DFT results

| Crystal | Symmetry | Case | Method | Result | experimental value |
|---|---|---|---|---|---|
| double perovskite MnMgLa2O6 | - | double counting: following, kelvin: 1200 | PBEsol+DMFT at 1200 K, paramagnetic | paramagnetic DMFT band gap 3.0 eV; largest persistent on-site moment along one axis in the paramagnetic DMFT solution 2.9 μ_B; largest instantaneous local magnetic moment along one axis from DMFT 3.14 μ_B | - |
| MnCoKF7 | Imma, no. 74 | - | r²SCAN+U | E_hull (compound itself excluded from the hull) 25 meV per atom | - |
| ScFeZn4O7 | R3m, no. 160 | - | r²SCAN+U | calculated electronic band gap 2.14 eV | - |
| FeKSe2 | P21/c, no. 14 | transition: Néel | r²SCAN fit to orders, mean field | mean-field T_N from exchange constants fitted to magnetic orderings 1997 K | - |
| Sn3Se4 | I-43d | - | PBE | formation energy per atom -0.29 eV/atom | - |
| ScOCl | P4/nmm, no. 129 | - | rev-vdW-DF2 | net magnetic moment μ 0.00 Bohr magnetons per atom | - |
| CrAlLi2O4 | P2/m, no. 10 | - | r²SCAN+U | mass density 3.88 g/cm3; E_hull (compound itself excluded from the hull) 6 meV per atom | - |
| NiBeO3 | R3m, no. 160 | - | r²SCAN+rVV10 | net magnetic moment μ 0.00 Bohr magnetons per atom | - |
| Bi2Pb3Te6 | R-3m, no. 166 | - | r2SCAN | volume 35.2 Å3/atom | - |
| Au2RhFe2 | I4/mmm, no. 139 | - | r2SCAN | shear modulus 32 GPa; elastic modulus 91 GPa | - |
| Co2S3 | Pbcn, no. 60 | - | PBE | formation energy per atom -0.41 eV/atom | Co2S3 (phase not stated): formation enthalpy = -51 kcal/mol (298 K) |
| CaC2 | C2/m, no. 12 | - | HSE06 | calculated minimum direct energy gap 4.24 eV | - |
| WPbBa2O6 | I4/m, no. 87 | - | HSE06 | calculated electronic band gap 3.08 eV | - |
| cubic Laves phase Co2Y | - | - | r2SCAN | mass density 7.43 g/cm3; crystal binding energy relative to isolated atoms 4.61 eV/atom; D(EF) 1.028 per eV per atom | - |
| GaZn2LiO4 | Cmcm, no. 63 | - | r2SCAN | formation energy per atom -1.90 eV/atom | - |
| VRu3PtBe3 | R-3m | - | r2SCAN | formation energy per atom -0.39 eV/atom | - |